α-cristobalite SiO2(101) slab bearing 4.9 single silanols (≡Si-OH) per square nanometer of surface, band of the Mo-O stretch of O bonded to Mo (one mode per cell) at the reacting site before the step O-MoOCl3* + H2S → O-MoOCl2(SH)* + HCl (earlier: MoOCl4 binds at O-H and loses Cl as HCl), supercell cross-section 1.6 nm² by rev-vdW-DF2 (remark: not checked against measurements) → infrared intensity (per cell, field normal to the surface) 9.5 km/mol